Calculated properties

AsCl3 [R-3] by HSE06+D3 -> calculated minimum direct energy gap 5.102 eV
Si2GeSn [P2/m], +1% biaxial strain in the (010) plane by GGA-PBEsol -> energy relative to the unstrained structure 1.931 meV/atom, avg. in-plane stress (+ = tension) 1.355 GPa
C4H9PO4S [Pc], ε_[001] = +2%, uniaxial by r2SCAN+rVV10 -> hole effective mass m_h* harmonically averaged over directions 1.815 m_e
InCuRbF6 [P312] by SevenNet-0 (machine-learned potential) -> volume 18.2 Å3/atom
TlLiNaPO4 [I-4] by HSE -> calculated minimum direct energy gap 4.813 eV
V3PO7 [R3m], 120-degree spin ordering by LDA+U -> calculated VBM–CBM gap 1.69 eV
PtNi2Si [Pmc21], in the unit cell of Ni2GeSi by DFT-LDA -> calculated VBM–CBM gap 0.00 eV
NbS [I41md] by MS-PBEl -> density of states N(E) averaged over approximately E_F ± 0.2 eV 0.540 states/eV per atom, avg. Fermi velocity v_F 4.779 10⁵ m/s, energy relative to the NiAs-type phase 4.69 meV/atom
ZnK2Rb2P2 [R-3m], ε_[1-100] = +2.4%, uniaxial by r²SCAN -> energy relative to the unstrained structure 1.469 meV/atom, applied uniaxial stress (σ > 0 for tension) 0.564 GPa
Pt4Zr3P4 [I-42m] by HISS -> average electron effective mass 0.52 m_e
ZnCd4S4Se [R3m] by Stillinger-Weber (force field) -> volume 24.4 Å3/atom
Ni3ScZr2 [Immm] by GGA-PBEsol (remark: doubtful: the average over energy may be far from the value at the Fermi level itself, and can even change the other way) -> density of states N(E) averaged over approximately E_F ± 0.2 eV 0.779 states/eV per atom
In3CuSr [I4mm] by DFT-LDA (remark: doubtful: it includes the strain energy of another functional's geometry) -> formation energy from the elements -0.34 eV/atom
VCu3 [Pm-3m] by MACE-MPA-0 (machine-learned potential) (remark: without LO-TO splitting) -> maximum zone-center phonon frequency (no LO-TO splitting) 208 cm^-1
Sc3AlN4 [Cmmm] by GGA-PBEsol -> volume 10.5 Å3/atom
Hg2Pb2SeTe3 [Cm] by MACE-MPA-0 (machine-learned potential) -> formation energy from the elements -0.27 eV/atom
CoIr2W [Amm2] by GGA-PBEsol -> density of states N(E) averaged over approximately E_F ± 0.2 eV 0.674 states/eV per atom, spin polarisation of the electronic states near the Fermi level 3.85 %, largest atomic spin magnetic moment 0.482 μ_B, E − E(Cmcm) 11.41 meV/atom
C6H2Cl2O4 [P21/c] by TASK -> average electron effective mass 3.54 m_e
Ni2PdPtFe4 [Cmmm], at 10 GPa by vdW-DF-cx -> density of states N(E) averaged over approximately E_F ± 0.2 eV 0.609 states/eV per atom, spin polarisation of the electronic states near the Fermi level -34.88 %, largest atomic spin magnetic moment 2.619 μ_B
GdPd2Si2 [I4/mmm], -4.5% uniaxial strain along [001] by PBEsol+SOC -> density of states N(E) averaged over approximately E_F ± 0.2 eV 0.475 states/eV per atom, largest atomic spin magnetic moment 6.762 μ_B, largest orbital moment magnitude on any atom 0.043 μ_B
Sn2Mg2P3As [C2] by PET-MAD-S 1.6 (machine-learned potential) -> shear modulus (VRH average) 24.63 GPa, modulus of elasticity (Hill average) 64.53 GPa, Hill-averaged Poisson ratio 0.310, polycrystalline P-wave velocity 4.951 km/s, polycrystalline transverse sound velocity 2.598 km/s, Debye temperature from elastic constants 292.7 K
Ta3Hf3GeSi2 [P-62m] by GGA-PBEsol (remark: without LO-TO splitting) -> maximum zone-center phonon frequency (no LO-TO splitting) 352 cm^-1
PbCa2Cl6 [P-31m], ordered, space group P-31m, 67% unlike pairs by rev-vdW-DF2 -> volume 28.7 Å3/atom
ZrHfO6 [Pm] by r2SCAN+D3(BJ) -> mean first-shell distance at the O site 1.957 Å